Computed values

Within rVV10, Al substituting for Mo (next to 6 Se) in Mo3VSe6Te2 (Cm) (1 in 6) (remark: doubtful: it relaxed to a cell whose proportions differ from the given one's by over 8%) is found to have a DOS within ~0.4 eV of E_F of 0.566 states/eV per atom, an electron spin polarization in an energy window around E_F of 7.03 %, a net μ_spin per cell of 1.727 μ_B and a maximum site-projected spin moment of 0.615 μ_B.
Within HISS, Ti_{V} (next to 6 Al and 6 V) in tetragonal V5Al4 (#139) (substituted fraction x = 1/15) is found to have a DOS within ~0.4 eV of E_F of 0.374 states/eV per atom.
Neutral V_{W} in tetragonal Nb5W2 (#139) (periodic cell with 35 atoms) was studied in HSE06, where its DOS within ~0.4 eV of E_F equals 0.906 states/eV per atom.
Within rev-vdW-DF2, tetragonal Mg2LaPd2 (#139) is found to have a DOS within ~0.4 eV of E_F of 0.509 states/eV per atom.
Within r²SCAN, cubic UO2 (#225) (remark: doubtful) is found to have a DOS within ~0.4 eV of E_F of 1.366 states/eV per atom and an electron spin polarization in an energy window around E_F of 99.49 %.
Sn substituting for Pt in PtIn2 (Fm-3m) (1 in 8) was studied in LAK, where its DOS within ~0.4 eV of E_F equals 0.344 states/eV per atom.
Al_{Ni} in tetragonal Ru2NiB2 (#127) (substituted fraction x = 1/8) was studied in optB88-vdW, where its DOS within ~0.4 eV of E_F equals 0.661 states/eV per atom.
Neutral Hf_{i} in monoclinic HfNbNiSi2 (#12) (periodic cell with 30 atoms) was studied in HSE06, where its DOS within ~0.4 eV of E_F equals 0.326 states/eV per atom.
tetragonal Nb2Rh9Zn (#123) was studied in GGA-PBEsol, where its DOS within ~0.4 eV of E_F equals 0.859 states/eV per atom.
Al_{B} in tetragonal La2RhNiB2N2 (#115) (with 25% aluminum) was studied in r²SCAN, where its DOS within ~0.4 eV of E_F equals 0.323 states/eV per atom.
Neutral V_{Pd} (4-fold site) in tetragonal Y2IrPd3Ga4 (#115) (periodic cell with 30 atoms) was studied in TM, where its DOS within ~0.4 eV of E_F equals 0.564 states/eV per atom.
Within r2SCAN+SOC, Pt_{Pd} (site 1 of 5) in tetragonal MgPd14Sb (#123) (substituted fraction x = 1/28) is found to have a DOS within ~0.4 eV of E_F of 1.087 states/eV per atom.